Calculated properties

We ran DD-PBE0 on HSE06 geometries on the point defect Pb<sub>Mg</sub> in MgO (magnesia) (space group Fm-3m) (charge +1, spin 1/2, about Oh symmetry, nucleus: O with 5 Mg at 2.02 to 2.16 Å and 1 Pb at 2.24 Å, 2.24 Å from the atom with the most spin, mean of 6 alike) and found that its isotropic hyperfine parameter a for ¹⁷O is -80.7 MHz, its anisotropic ¹⁷O hyperfine coupling constant b (A∥ = a + 2b) is -18.8 MHz, its ¹⁷O C<sub>Q</sub> is -1.67 MHz and its site spin magnetisation (Voronoi-cell integration) is 0.109 electrons.
When the point defect Hg<sub>Hf</sub> in monoclinic hafnium dioxide (charge -3, spin 1/2, about C1 symmetry, nucleus: O with 3 Hf at 2.07 to 2.16 Å, 2.64 Å from the atom with the most spin) is calculated with PBEsol on HSE06 geometries (remark: this charge is never the stable one), the isotropic hyperfine parameter a for ¹⁷O is -39.2 MHz, the anisotropic ¹⁷O hyperfine coupling constant b (A∥ = a + 2b) is -4.24 MHz, the ¹⁷O C<sub>Q</sub> is 0.35 MHz and the site spin magnetisation (Voronoi-cell integration) is 0.046 electrons.
We ran PBEsol on HSE06 geometries on a nearest-neighbor Hf<sub>Al</sub>–F<sub>O</sub> pair in theta-aluminium oxide (charge -1, spin 1/2, on the O site with 3 Al at a mean 1.83 Å and the Al site with 6 O at a mean 1.93 Å, about C1 symmetry, nucleus: O with 3 Al at 1.79 to 2.03 Å and 1 Hf at 2.19 Å, 2.19 Å from the atom with the most spin) and found that its isotropic hyperfine parameter a for ¹⁷O is -11.7 MHz, its anisotropic ¹⁷O hyperfine coupling constant b (A∥ = a + 2b) is -6.61 MHz, its ¹⁷O C<sub>Q</sub> is 1.83 MHz and its site spin magnetisation (Voronoi-cell integration) is 0.057 electrons.
When the point defect Co<sub>Zr</sub> in m-zirconium oxide (charge +2, spin 5/2, about C1 symmetry, nucleus: O with 3 Zr at 2.15 to 2.23 Å, 2.93 Å from the atom with the most spin) is calculated with DD-PBE0 on HSE06 geometries (remark: a lower, rearranged state exists; the ground state is unsure), the isotropic hyperfine parameter a for ¹⁷O is -9.04 MHz, the anisotropic ¹⁷O hyperfine coupling constant b (A∥ = a + 2b) is -23.8 MHz, the ¹⁷O C<sub>Q</sub> is -12.7 MHz and the site spin magnetisation (Voronoi-cell integration) is 0.770 electrons.
We ran r2SCAN on HSE06 geometries on Os on Sn's site in rutile SnO2 (space group P42/mnm) (charge +1, spin 3/2, about D2h symmetry, nucleus: O with 1 Os at 1.96 Å and 2 Sn at 2.11 to 2.13 Å, 1.96 Å from the atom with the most spin, mean of 4 alike) (remark: in a test radical the isotropic part was over 25% off the all-electron value) and found that its isotropic hyperfine parameter a for ¹⁷O is -6.43 MHz and its anisotropic ¹⁷O hyperfine coupling constant b (A∥ = a + 2b) is -4.53 MHz.
We ran DD-PBE0 on HSE06 geometries on Al on In's site next to Mo on In's site in bixbyite In2O3 (space group Ia-3) (charge +2, spin 1/2, on the In site with 6 O at a mean 2.18 Å and the In site with 6 O at a mean 2.19 Å, about C1 symmetry, nucleus: O with 1 Mo at 1.94 Å and 3 In at 2.23 to 2.35 Å, 1.94 Å from the atom with the most spin) and found that its isotropic hyperfine parameter a for ¹⁷O is -2.75 MHz, its anisotropic ¹⁷O hyperfine coupling constant b (A∥ = a + 2b) is -8.24 MHz, its ¹⁷O C<sub>Q</sub> is 1.90 MHz and its site spin magnetisation (Voronoi-cell integration) is 0.053 electrons.
When Mg on Ga's site next to Zn on Ga's site in β-Ga2O3 (space group C2/m) (charge -1, spin 1/2, on the Ga site with 4 O at a mean 1.84 Å and the Ga site with 6 O at a mean 2.00 Å, about C1 symmetry, nucleus: O with 3 Ga at 1.86 to 1.99 Å, 2.53 Å from the atom with the most spin) is calculated with PBEsol on HSE06 geometries, the isotropic hyperfine parameter a for ¹⁷O is -20.3 MHz, the anisotropic ¹⁷O hyperfine coupling constant b (A∥ = a + 2b) is -26.0 MHz, the ¹⁷O C<sub>Q</sub> is 3.04 MHz and the site spin magnetisation (Voronoi-cell integration) is 0.162 electrons.
When Mn on Hf's site in HfSiO4 (space group I41/amd) (charge 0, spin 3/2, about C2v symmetry, nucleus: O with 1 Si at 1.65 Å, 1 Mn at 1.92 Å and 1 Hf at 2.37 Å, 1.92 Å from the atom with the most spin, mean of 2 alike) is calculated with PBEsol on HSE06 geometries, the isotropic hyperfine parameter a for ¹⁷O is 1.66 MHz, the anisotropic ¹⁷O hyperfine coupling constant b (A∥ = a + 2b) is 2.57 MHz, the ¹⁷O C<sub>Q</sub> is -4.75 MHz and the site spin magnetisation (Voronoi-cell integration) is 0.037 electrons.
When a nearest-neighbor Li<sub>i</sub>–Zr<sub>Si</sub> pair in low quartz (silicon dioxide) (charge 0, spin 1/2, about C2 symmetry, nucleus: O with 1 Si at 1.58 Å, 1 Li at 1.82 Å and 1 Zr at 2.08 Å, 2.08 Å from the atom with the most spin, mean of 2 alike) is calculated with PBEsol on HSE06 geometries, the isotropic hyperfine parameter a for ¹⁷O is -12.1 MHz, the anisotropic ¹⁷O hyperfine coupling constant b (A∥ = a + 2b) is -4.09 MHz, the ¹⁷O C<sub>Q</sub> is -2.71 MHz and the site spin magnetisation (Voronoi-cell integration) is 0.060 electrons.
We ran r2SCAN on HSE06 geometries on a nearest-neighbor H<sub>i</sub>–Ge<sub>La</sub> pair in hexagonal lanthanum(III) oxide (space group P-3m1) (charge +1, spin 1/2, about Cs symmetry, nucleus: O with 1 H at 0.98 Å and 5 La at 2.58 to 2.85 Å, 3.28 Å from the atom with the most spin) (remark: this charge is never the stable one; in a test radical the isotropic part was over 25% off the all-electron value) and found that its isotropic hyperfine parameter a for ¹⁷O is -15.1 MHz and its anisotropic ¹⁷O hyperfine coupling constant b (A∥ = a + 2b) is -3.89 MHz.
We ran PBEsol on HSE06 geometries on a nearest-neighbor Y<sub>Zr</sub>–Al<sub>Zr</sub> pair in ordered Hf<sub>0.5</sub>Zr<sub>0.5</sub>O<sub>2</sub> (space group Pc) (polar orthorhombic phase, Hf and Zr in alternate (001) planes, charge -1, spin 1/2, about C1 symmetry, nucleus: O with 1 Al at 2.00 Å, 1 Zr at 2.06 Å and 1 Hf at 2.17 Å, 2.3 Å from the atom with the most spin) (remark: this charge is never the stable one) and found that its isotropic hyperfine parameter a for ¹⁷O is -34.6 MHz, its anisotropic ¹⁷O hyperfine coupling constant b (A∥ = a + 2b) is -43.4 MHz, its ¹⁷O C<sub>Q</sub> is -3.62 MHz and its site spin magnetisation (Voronoi-cell integration) is 0.278 electrons.
We ran HSE on a nearest-neighbor Si<sub>Ge</sub>–Hf<sub>Ge</sub> pair in alpha-quartz germanium oxide (charge +1, spin 1/2, about C1 symmetry, nucleus: O with 1 Si at 1.60 Å and 1 Ge at 1.76 Å, 2.53 Å from the atom with the most spin) (remark: HSE06, which gave the structure, may spread the hole too far) and found that its isotropic hyperfine parameter a for ¹⁷O is -6.13 MHz, its anisotropic ¹⁷O hyperfine coupling constant b (A∥ = a + 2b) is -23.6 MHz, its ¹⁷O C<sub>Q</sub> is -5.80 MHz, its asymmetry of the EFG tensor is 0.88, its site spin magnetisation (Voronoi-cell integration) is 0.135 electrons and its integrated s spin density inside the atomic PAW sphere is 0.002 electrons.
We ran r2SCAN on HSE06 geometries on Re on Ga's site in InGaZnO4 (space group P2/m) (Ga and Zn ordered in rows, charge +2, spin 1, about Cs symmetry, nucleus: O with 1 Re at 1.86 Å, 1 Ga at 1.99 Å and 1 Zn at 2.11 Å, 1.86 Å from the atom with the most spin, mean of 2 alike) (remark: in a test radical the isotropic part was over 25% off the all-electron value) and found that its isotropic hyperfine parameter a for ¹⁷O is -8.25 MHz and its anisotropic ¹⁷O hyperfine coupling constant b (A∥ = a + 2b) is -9.17 MHz.
We ran HSE on a nearest-neighbor N<sub>O</sub>–Cu<sub>Zn</sub> pair in wurtzite zinc(II) oxide (charge -1, spin 1/2, about C3v symmetry, nucleus: O with 4 Zn at 1.95 to 2.01 Å, 3.8 Å from the atom with the most spin, mean of 6 alike) and found that its isotropic hyperfine parameter a for ¹⁷O is 1.00 MHz, its anisotropic ¹⁷O hyperfine coupling constant b (A∥ = a + 2b) is -0.15 MHz, its ¹⁷O C<sub>Q</sub> is 0.50 MHz, its asymmetry of the EFG tensor is 0.41 and its site spin magnetisation (Voronoi-cell integration) is -0.001 electrons.